DFT results

At the r²SCAN molecular dynamics level, the recoil ejection of Mo from the surface of F/Mo(100) at a coverage of 2.5 atoms/nm² (θ = 0° kick along the outward normal to Mo, 7.291 eV, anchored by 9 Mo-Mo and 1 Mo-F bonds, 1.70 Å below the highest atom, 0.79 nm² cell, 0 K, single trajectory) shows an atomic-sphere-projected spin magnetic moment of the molybdenum at 15.09 fs into the trajectory of 0.00 μB, an atomic-sphere-projected spin magnetic moment of the molybdenum at 32.52 fs into the trajectory of 3.27 μB, an atomic-sphere-projected spin magnetic moment of the molybdenum at 51.47 fs into the trajectory of 3.90 μB, an atomic-sphere-projected spin magnetic moment of the molybdenum at 71.09 fs into the trajectory of 4.19 μB, an atomic-sphere-projected spin magnetic moment of the molybdenum at 100.51 fs into the trajectory of 4.38 μB and an atomic-sphere-projected spin magnetic moment of the molybdenum at 133.2 fs into the trajectory of 4.46 μB.